First-principles data

## Zr-for-W substitution in a freestanding 2H-phase WS2 monolayer
HSE results
remark: not checked against measurements
E_f(q = 0), μ_Zr = μ(hcp Zr), μ_W = μ(bcc W): -0.39 eV

## Hf on Te's site in free-standing monolayer 2H-MoTe2
HSE results
remark: not checked against measurements
formation energy when neutral (from hcp Hf and solid Te): 2.02 eV

## Nb_Mo with an adjacent S vacancy in freestanding single-layer 2H-MoS2
HSE results
remark: not checked against measurements
formation energy when neutral (from bcc Nb, bcc Mo and α-S): 2.28 eV

## Nb-for-Se substitution in a freestanding 2H-phase WSe2 monolayer
r2SCAN+rVV10 results
remark: not checked against measurements
formation energy when neutral (from bcc Nb and solid Se): 4.31 eV

## Pb on In's site in free-standing monolayer InSe
rev-vdW-DF2 results
remark: not checked against measurements
formation energy when neutral (from fcc Pb and solid In): 1.19 eV

## Cu-for-Mo substitution in a freestanding 2H-phase MoSe2 monolayer
r2SCAN+rVV10 results
remark: not checked against measurements
energy to form the neutral defect, taking Cu(fcc) and Mo(bcc) as reference states: 4.87 eV